PbTe2 (space group Pa-3), (001) surface, 11.4 Å film by HSEsol -> computed smallest direct gap 0.899 eV
In₃AlAs₂Sb₂(11-20) surface (space group P3m1, trigonal), 10.9 Å thick film by HSE06 -> computed smallest direct gap 1.319 eV
GaF₃ (gallium fluoride), (10-10)-cut slab, ca. 7 Å thick, outermost fluorine exchanged for hydrogen by HSE06 -> computed smallest direct gap 7.105 eV
CsBr₃ (cesium bromide) (space group R-3m, rhombohedral), (11-20) surface, 9.6 Å thick film by r2SCAN -> computed smallest direct gap 2.119 eV
Rb2AgTaS4 (space group Fddd), (010) surface, 6.8 Å film by HSEsol -> computed smallest direct gap 3.438 eV
LaZnSi (space group I-4m2), (100) surface, 4.2 Å film by HISS+SOC -> computed smallest direct gap 0.402 eV
InGa₃PAs₃(010) surface (space group P1, triclinic), 8.1 Å thick film by HSE06 -> computed smallest direct gap 1.970 eV
ZrSnS₄ (zirconium tin sulfide) (space group Imma, orthorhombic) by HSE03 -> computed smallest direct gap 1.016 eV
RbLiTeCl6 (space group P312) by r2SCAN -> computed smallest direct gap 3.381 eV
AlBiSe (aluminum bismuth selenide) (space group P2₁/m, monoclinic), freestanding sheet, number of layers: 2 by HSE06+D3 -> computed smallest direct gap 1.607 eV
NaSrBi, (10-10) film, about 7 Å thick (on the ordered crystal's own axes), with Ca for the outermost Sr by GW (G0W0@r2SCAN) -> computed smallest direct gap 1.181 eV
KNaTeBr₆(11-20) surface (space group P312, trigonal), 7.3 Å thick film by r2SCAN+rVV10 -> computed smallest direct gap 2.386 eV